Simulation summary

- Sc4Nb3VSi4 (I-42m): r²SCAN (remark: doubtful: the cell and its end members may not have kept one structure) energy of mixing ΔE_mix (reference states: ScNbSi and ScVSi, both in space group P4/nmm) 11.77 meV per atom